Simulation summary

α-TeO2 [P41212], Se on O's site by DD-RSH-CAM => r_min(Se–O), charge state q = +4 1.69 Å, off-center distance of the Se dopant, charge state +4 1.08 Å, r_min(Se–O), charge state q = +2 1.80 Å, off-center distance of the Se dopant, charge state +2 0.77 Å, r_min(Se–Te), charge state q = 0 2.44 Å, off-center distance of the Se dopant, charge state 0 0.50 Å